Calculated properties

cubic ruthenium tetraoxide, at 1 GPa | HSE06@PBE | calculated bandgap: 3.63 eV
SrFe2HfO6 in R3 | optB88-vdW | calculated direct gap E_g,dir: 0.919 eV
BeMg3O4 in I-42m | WC | ΔH_f: -2.65 eV atom⁻¹
TiTaMoSi6 in P2 | DFT-LDA | atomic volume: 13.5 Å³/atom
Ta4CN in P31m | GGA-PBEsol | density of states N(E) averaged over approximately E_F ± 0.4 eV: 0.333 states/eV per atom | energy difference ΔE with respect to the P312 ordered configuration: -2.202 meV atom⁻¹
LaYAl2O6 in R32 | r2SCAN+D3(BJ) | electron band mass: 1.16 m₀
GaAlAsSb in R3m, +1% biaxial strain in the (10-10) plane | GGA-PBE (remark: doubtful: the gap is so narrow that the bands may be crossed or inverted) | calculated bandgap: 0.06 eV
hcp elemental cadmium, at 4.5 GPa | DFT-LDA (remark: doubtful: the cell may not be fully relaxed) | density of states N(E) averaged over approximately E_F ± 0.2 eV: 0.303 states/eV per atom | avg. Fermi velocity v_F: 11.39 10⁵ m/s
Sr2CdGaBi4 in I-4m2 | LAK | density of states N(E) averaged over approximately E_F ± 0.2 eV: 0.251 states/eV per atom
smithsonite (zinc(II) carbonate) in R-3c | GLLB-SC | reciprocal of the direction-averaged inverse hole effective mass: 2.108 m₀
AuB3P3 in Pm | GGA-PBE | density: 4.611 g cm⁻³ | nearest-neighbor distance averaged over all atoms: 1.854 angstrom | lattice parameter a: 5.653 angstrom | cell parameter along the b axis: 4.159 angstrom | cell length c: 5.687 angstrom | conventional unit cell angle β: 119.8 °
CdZnSSe in Pmm2, at 0.5 GPa | GLLB-SC | electron band mass: 0.14 m₀
BaSrZr2O6 in Pmm2 | DFT-LDA (remark: doubtful) | reciprocal of the direction-averaged inverse hole effective mass: 1.403 m₀
Ta3Nb2VN6 in P3, under biaxial strain of +1.2% in the (0001) plane | r2SCAN+SOC | density of states N(E) averaged over approximately E_F ± 0.4 eV: 0.141 states/eV per atom
K2PbSnBr6 in P4/mmm, at 1 GPa | B3LYP | calculated direct gap E_g,dir: 1.639 eV
Sr5Co2MnO10 in Cm | PBE+U | atomic volume: 14.3 Å³/atom